DFT results

We ran r2SCAN on S at the N position neighboring Cd at the Ga position in wurtzite gallium nitride (P6₃mc) (global-minimum configuration found for each charge state) (remark: not checked against measurements) and found that its relaxation volume (charge 0) is 20.0 Å³, its slope of the formation energy with tensile biaxial strain in the (001) plane (charge 0) is -362 meV/%, its slope of the formation energy with tensile strain under uniaxial stress along [100] (charge 0, minimum over orientations) is -144 meV/% and its slope of the formation energy with tensile strain under uniaxial stress along [100] (charge 0, maximum over orientations) is -111 meV/%.